Calculated properties

compound  space group  system  method  remark  result
Ba2Y2Sn2O  I4/mmm  -  OFR2  -  power reflection coefficient at 589 nm 43.60 %; real part of the complex refractive index at 589 nm 3.034; k (589 nm) 2.290; real part of the complex refractive index at 193 nm 1.050; k (193 nm) 1.929
MoW2Al6  C222  -  r2SCAN+rVV10  -  power reflection coefficient at 589 nm 49.47 %; real part of the complex refractive index at 589 nm 2.306; k (589 nm) 2.706; real part of the complex refractive index at 193 nm 2.285; k (193 nm) 3.072
ZrTaGaC  P-3m1  -  r2SCAN  -  power reflection coefficient at 589 nm 46.86 %; real part of the complex refractive index at 589 nm 3.546; k (589 nm) 2.455; real part of the complex refractive index at 193 nm 2.016; k (193 nm) 2.172
Mg2MoS5  Cmcm  pressure: 15 GPa  r2SCAN  -  power reflection coefficient at 589 nm 46.93 %; real part of the complex refractive index at 589 nm 2.701; k (589 nm) 2.581; real part of the complex refractive index at 193 nm 2.220; k (193 nm) 1.381
Ti4InSn  P-6m2  -  PBEsol  -  power reflection coefficient at 589 nm 56.66 %; real part of the complex refractive index at 589 nm 3.099; k (589 nm) 3.435; real part of the complex refractive index at 193 nm 1.713; k (193 nm) 2.336
Ta2C  Pnma  at the lattice parameters of Mo2C  PBEsol  -  power reflection coefficient at 589 nm 47.63 %; real part of the complex refractive index at 589 nm 3.584; k (589 nm) 2.522; real part of the complex refractive index at 193 nm 2.219; k (193 nm) 2.121
MnNi2Al3  P4/mmm  -  r2SCAN  -  power reflection coefficient at 589 nm 48.38 %; real part of the complex refractive index at 589 nm 2.207; k (589 nm) 2.611; real part of the complex refractive index at 193 nm 1.833; k (193 nm) 2.317
AsP3  R3m  -  rev-vdW-DF2  -  power reflection coefficient at 589 nm 42.72 %; real part of the complex refractive index at 589 nm 4.303; k (589 nm) 1.389; real part of the complex refractive index at 193 nm 1.012; k (193 nm) 2.677
TaMoN  P4/nmm  -2% uniaxial strain along [001]  r2SCAN  -  power reflection coefficient at 589 nm 46.33 %; real part of the complex refractive index at 589 nm 3.561; k (589 nm) 2.395; real part of the complex refractive index at 193 nm 1.795; k (193 nm) 2.837
V2MoO8  Cmm2  -  PBEsol  doubtful: two programs disagree under PBEsol  power reflection coefficient at 589 nm 28.55 %; real part of the complex refractive index at 589 nm 3.274; k (193 nm) 1.651
ZrHf2Al4  I4/mmm  on the lattice of ZrTa2Al4  PBEsol  -  power reflection coefficient at 589 nm 50.24 %; real part of the complex refractive index at 589 nm 3.363; k (589 nm) 2.829; real part of the complex refractive index at 193 nm 1.569; k (193 nm) 2.542
YGaSn  P6/mmm  -  PBEsol  -  power reflection coefficient at 589 nm 66.33 %; real part of the complex refractive index at 589 nm 3.158; k (589 nm) 4.498; real part of the complex refractive index at 193 nm 0.497; k (193 nm) 2.233